Simulation summary

Crystal	Space group	Case	Method	Remark	Result
BaIrIn2	Cmcm, No. 63	(110) slab, 4.1 Å film	LDA	doubtful: it includes the strain energy of another functional's geometry	surface energy 1.07 J/m2
ZnIn4P4S	R3m	-	r²SCAN	-	electron effective mass m* 0.10 m_e
In3Bi3Se8	R-3m	Ge substituting for Bi, 1 in 6	PBEsol	-	electronic DOS in a window of about ±0.4 eV centered on the Fermi energy 0.209 states/eV per atom
LaGe	P21/m, No. 11	-	HSE03	-	electronic DOS in a window of about ±0.4 eV centered on the Fermi energy 0.657 states/eV per atom
ZnGaNO	Pmc21, No. 26	(010) slab, 11.2 Å film	HSE12s	doubtful: it includes the strain energy of another functional's geometry	surface energy 1.48 J/m2
Mg3RhPt2In3	P-62m, No. 189	-	PBEsol	without LO-TO splitting	highest phonon wavenumber at q = 0 (without LO–TO splitting) 254 1/cm
HfV2Ga4	I4/mmm, No. 139	-	vdW-DF3-opt1	-	electronic DOS in a window of about ±0.2 eV centered on the Fermi energy 0.376 states/eV per atom
RhCu5	Cmmm, No. 65	(100) slab, 7.3 Å film	r2SCAN+SOC	-	workfunction 4.75 eV
Sc2Fe2CSn2	C2/m, No. 12	(010) slab, 5.1 Å film	r²SCAN	-	electronic DOS in a window of about ±0.2 eV centered on the Fermi energy 0.491 states/eV per atom; spin polarisation in the vicinity of the Fermi level -36.52 %; maximum spin magnetic moment on a single atom 2.200 μB
La4AsTe7	P-4m2	neutral H interstitial, 24-atom cell, from the pure elements	PET-OMat-S (machine-learned potential)	-	E_f 1.19 eV
MgRu2Sn2	P4/mbm, No. 127	(100) slab, 3.7 Å film	HSE06	-	workfunction 4.52 eV
Re2S3Te	P-1	Cl substituting for S (site 2 of 3), 1 in 18	r2SCAN+rVV10	-	net μ_spin per cell 1 μB; maximum spin magnetic moment on a single atom 0.547 μB